Computed values

The complex formed by a vacant O site and N substituting for O in IGZO (P2/m) (two O sites in an ordered cation arrangement, one with 2 Ga + 2 Zn neighbours (mean distance 2.03 Å), the other with 3 In + 1 Zn (mean distance 2.12 Å), net moment of 0 μB in charge state +3 and 1 μB in charge state +2) was studied in r2SCAN (remark: one charge is never the lowest (negative U); a lower electronic state was found; the pair isn't bound at some charges; an unsure charge correction; one charge would lose its carrier to a band; one vibration describes it poorly; such barriers missed their lab check, and real ones can be far lower), where its classical hole capture barrier at charge +2 from the configuration coordinate diagram equals 1.62 eV.
Within HSE06, the complex formed by a vacant O site and Nb substituting for Hf in monoclinic hafnia (P2$_{1}$/c) (3-fold Hf-coordinated O site, mean distance 2.08 Å, total magnetic moment 1 μB for q = -2 and 2 μB for q = -3, metastable configuration for q = -2) (remark: a lower electronic state was found; the spin is unsure; such barriers missed their lab check, and real ones can be far lower) is found to have a classical barrier for electron capture at charge state -2 (configuration-coordinate diagram) of 0.06 eV and a Marcus barrier for electron capture in charge state -2 of 0.05 eV.
Within HSE06, interstitial Co in 4H-silicon carbide (spin magnetic moments of 1 and 0 μB in charge states 0 and -1, respectively) (remark: one charge is never the lowest (negative U); from an extrapolated curve; such barriers missed their lab check, and real ones can be far lower) is found to have a classical hole capture barrier at charge -1 from the configuration coordinate diagram of 2.27 eV.
Within HSE06, Os substituting for Si in β-silicon nitride (μ$_{tot}$(q = -1) = 1 μB, μ$_{tot}$(q = -2) = 0 μB, q = -1 in a metastable atomic configuration) (remark: one charge is never the lowest (negative U); the spin is unsure; from an extrapolated curve; such barriers missed their lab check, and real ones can be far lower) is found to have a classical hole capture barrier at charge -2 from the configuration coordinate diagram of 0.72 eV.